Calculated properties

We ran r²SCAN on Sn at the Σ3 (111)[11̄0] symmetric tilt grain boundary of bcc W (solute concentration at the boundary of 1 atom/0.70 nm²) (remark: not checked against measurements) and found that its ΔE_seg,FS from substitutional bulk W, solute in as-cleaved position, negative if bound is -3.49 eV.